AgBa2BiO6 in R-3, rhombohedral
functional: DFT (PBE)
volumetric mass density: 7.35 g cm⁻³
formation energy with respect to competing phases: 69 meV/atom
cohesive energy of the solid: 4.21 eV per atom
density of states at the Fermi energy: 0.31 per eV per atom

Pb2GeSiO6 in P2_1/m, monoclinic
functional: DFT (r2SCAN)
volumetric mass density: 6.44 g cm⁻³
cohesive energy of the solid: 5.09 eV per atom

BiCdO2I in P4mm, tetragonal
functional: r²SCAN+D4
volumetric mass density: 6.97 g cm⁻³

Th3Pt3Bi4 in I4mm, tetragonal
functional: DFT (r2SCAN)
volumetric mass density: 13.15 g cm⁻³
formation energy with respect to competing phases: 359 meV/atom
cohesive energy of the solid: 5.07 eV per atom
density of states at the Fermi energy: 0.83 per eV per atom

BS2ClF6 in P1, triclinic
functional: rev-vdW-DF2
volumetric mass density: 2.14 g cm⁻³

ScAsS in P4/nmm, tetragonal
functional: DFT (r2SCAN)
volumetric mass density: 4.62 g cm⁻³
formation energy with respect to competing phases: 59 meV/atom
cohesive energy of the solid: 4.80 eV per atom
density of states at the Fermi energy: 0.08 per eV per atom

RbAuF4 in I4/mcm, tetragonal
functional: DFT (r2SCAN)
volumetric mass density: 5.22 g cm⁻³
formation energy with respect to competing phases: -116 meV/atom
measured: density = 5.25 g/cm³ (KBrF4 type, powder, X-ray density)

RbHg2 in Fd-3m, cubic
functional: DFT (r2SCAN)
volumetric mass density: 8.27 g cm⁻³
formation energy with respect to competing phases: 54 meV/atom
cohesive energy of the solid: 0.79 eV per atom
density of states at the Fermi energy: 0.54 per eV per atom
measured: RbHg2 (KHg2 type, Imma): density = 8.06 g/cm³

CuTiF6 in P-1
functional: DFT (r2SCAN)
volumetric mass density: 3.70 g cm⁻³
formation energy with respect to competing phases: -24 meV/atom
cohesive energy of the solid: 4.71 eV per atom

CrSi2N4 in P6_3/mmc, hexagonal
functional: DFT (r2SCAN)
volumetric mass density: 3.92 g cm⁻³
formation energy with respect to competing phases: 143 meV/atom
cohesive energy of the solid: 5.53 eV per atom

Ca12Mg7 in Im-3, cubic
functional: DFT (r2SCAN)
volumetric mass density: 1.59 g cm⁻³
formation energy with respect to competing phases: 92 meV/atom
cohesive energy of the solid: 1.93 eV per atom
density of states at the Fermi energy: 0.82 per eV per atom

BaCrS2 in P4/nmm, tetragonal
functional: r²SCAN+rVV10
volumetric mass density: 4.39 g cm⁻³
formation energy with respect to competing phases: 9 meV/atom
cohesive energy of the solid: 4.70 eV per atom
density of states at the Fermi energy: 0.08 per eV per atom

RbRaBr3 in Pnma
functional: DFT (r2SCAN)
volumetric mass density: 4.67 g cm⁻³
formation energy with respect to competing phases: 25 meV/atom
cohesive energy of the solid: 3.51 eV per atom

BiPt3Se5 in P31c, trigonal
functional: DFT (r2SCAN)
volumetric mass density: 9.92 g cm⁻³
formation energy with respect to competing phases: 34 meV/atom
cohesive energy of the solid: 3.95 eV per atom
density of states at the Fermi energy: 0.23 per eV per atom

NdPS4 in I4_1/acd, tetragonal
functional: DFT (r2SCAN)
volumetric mass density: 3.45 g cm⁻³
formation energy with respect to competing phases: -130 meV/atom

Hf2FeBe in Fm-3m, cubic
functional: DFT (r2SCAN)
volumetric mass density: 11.14 g cm⁻³
formation energy with respect to competing phases: 82 meV/atom
cohesive energy of the solid: 5.39 eV per atom
density of states at the Fermi energy: 0.45 per eV per atom

cotunnite-type EuCl2
functional: r²SCAN+rVV10
volumetric mass density: 5.03 g cm⁻³
cohesive energy of the solid: 4.51 eV per atom
measured: density = 4.9 g/cm³ (PbCl2 type, 298 K, X-ray diffraction)

LiNiSe2 in P-3m1
functional: r²SCAN+rVV10
volumetric mass density: 5.48 g cm⁻³
formation energy with respect to competing phases: 67 meV/atom
cohesive energy of the solid: 3.68 eV per atom
density of states at the Fermi energy: 0.38 per eV per atom

Fe2MnGa in P4/mmm, tetragonal, NM calculation
functional: DFT (r2SCAN)
volumetric mass density: 8.98 g cm⁻³
cohesive energy of the solid: 3.36 eV per atom
density of states at the Fermi energy: 1.51 per eV per atom

Li2ZnGeO4 in Pc, monoclinic
functional: DFT (r2SCAN)
volumetric mass density: 4.16 g cm⁻³
formation energy with respect to competing phases: -35 meV/atom
cohesive energy of the solid: 4.53 eV per atom

Mg2Ta2Ru3Pt in Pn-3m, cubic
functional: DFT (PBE)
volumetric mass density: 12.13 g cm⁻³
cohesive energy of the solid: 6.09 eV per atom
density of states at the Fermi energy: 0.27 per eV per atom

LuOs2 in Fd-3m, cubic
functional: DFT (PBE)
volumetric mass density: 17.45 g cm⁻³
cohesive energy of the solid: 7.29 eV per atom
density of states at the Fermi energy: 1.14 per eV per atom

CrMnOsGa in F-43m, cubic
functional: DFT (r2SCAN)
volumetric mass density: 11.13 g cm⁻³
formation energy with respect to competing phases: -45 meV/atom
cohesive energy of the solid: 4.60 eV per atom
density of states at the Fermi energy: 0.33 per eV per atom

alpha-CdSO4 in Pmn2_1, orthorhombic
functional: DFT (PBE)
volumetric mass density: 4.42 g cm⁻³
formation energy with respect to competing phases: 10 meV/atom
cohesive energy of the solid: 4.05 eV per atom
measured: density = 4.69 g/cm³ (293 K)